First-principles data

## h-BN (P63/mmc), N on B's site next to a vacancy of B, at the measured lattice, charge +1, spin 1, about C2v symmetry, nucleus: B with 3 N at 1.42 to 1.44 Å, 2.5 Å from the atom with the most spin, mean of 2 alike
r2SCAN on HSE06 geometries results
nuclear quadrupole coupling constant of ¹¹B: 3.61 MHz
spin-up minus spin-down electron count in the atom's Voronoi cell: 0.022 electrons